We ran DFT (r2SCAN) on Co substituting for Si at the Σ9 (221)[1-10] symmetric tilt grain boundary in fluorite CoSi2 (on an Si site 0.8 Å from the boundary plane, one antisite atom per 1.27 nm²) (remark: not checked against measurements; a lower, rearranged form isn't counted; the antisite atom relaxes over 1 Å off that site) and found that its E_seg relative to a substitutional site in bulk CoSi2 (negative if bound) is -0.65 eV.